Simulation summary

r²SCAN gives Mo2Rh5Pt5 (C2/m, no. 12) an atomic volume of 14.6 Å³ per atom.
r²SCAN gives Nb6VAu (Cmmm) an atomic volume of 17.3 Å³ per atom.
r²SCAN predicts that SrRh3Si7 (R-3c, no. 167) has an atomic volume of 15.5 Å³ per atom.
r2SCAN+rVV10 gives Hg2NbBr5 (I4mm, no. 107) an atomic volume of 32.1 Å³ per atom.
r²SCAN gives TaWFe4 (F-43m) an atomic volume of 13.1 Å³ per atom.
r²SCAN predicts that Ba2MgPt4Ga3 (P-4m2) has an atomic volume of 21.3 Å³ per atom.
r²SCAN predicts that Hf2Se3 (P21/m, no. 11) has an atomic volume of 23.2 Å³ per atom.
r²SCAN gives Sc3Zr2Zn3 (Immm) an atomic volume of 19.8 Å³ per atom.